First-principles data

Sr₅MnFe₄O₁₀ (Cmmm) | r2SCAN+U | enthalpy of formation: -2.33 eV per atom
CeRhAsN (P4/nmm) | r2SCAN meta-GGA | enthalpy of formation: -1.27 eV per atom